{"formula": "Cu3VAsO8", "sg": "P-1", "case": "random-alloy phase", "xc": "HSE06", "calculated band gap [eV]": 3.41}
{"formula": "GaxAl1−xAs (x = 0.109)", "sg": "F-43m", "case": "random-alloy phase", "xc": "HSE06", "calculated band gap [eV]": 2.08}
{"formula": "tetragonal LaRhC2", "sg": "P4_1", "xc": "r2SCAN", "calculated band gap [eV]": 0.00}
{"formula": "CdxMn1−xSe (x = 0.5)", "sg": "F-43m", "case": "random-alloy phase", "xc": "HSE06", "calculated band gap [eV]": 2.25}
{"formula": "SnxRh1−xS (x = 0.875)", "sg": "Pnma", "case": "random-alloy phase", "xc": "HSE06", "remark": "The cell didn't keep the structure that is given, since its atoms moved up to 1.4 Å from their sites, so its values are those of a distorted form", "calculated band gap [eV]": 0.82}
{"formula": "ZnxCd1−xTe (x = 0.1)", "sg": "P6_3mc", "case": "random-alloy phase", "xc": "HSE06", "calculated band gap [eV]": 1.66, "measured": "Zn0.1Cd0.9Te (alloy, F-43m): band gap = 1.52 eV (single crystal, 300 K, grown from less pure 6N precursors, gap possibly narrowed by impurities)"}
{"formula": "Ca4Bi0.467P1.533O", "sg": "I4/mmm", "case": "random-alloy phase", "xc": "HSE06", "calculated band gap [eV]": 1.79}
{"formula": "wurtzite beryllium oxide", "sg": "P6_3mc", "xc": "r2SCAN", "calculated band gap [eV]": 8.55, "measured": "band gap = 10.6 eV"}
{"formula": "Zn2Ge3O8", "sg": "P4332", "xc": "r2SCAN", "calculated band gap [eV]": 3.35}
{"formula": "La2NiPt0.5Mn0.5O6", "sg": "P2_1/c", "case": "random-alloy phase", "xc": "HSE06", "calculated band gap [eV]": 2.86}
{"formula": "(NixCo1−x)2GeO4 (x = 0.75)", "sg": "Fd-3m", "case": "random-alloy phase", "xc": "HSE06", "calculated band gap [eV]": 3.46}
{"formula": "ScCu5Zn2", "sg": "P4/mmm", "xc": "r2SCAN", "calculated band gap [eV]": 0.00}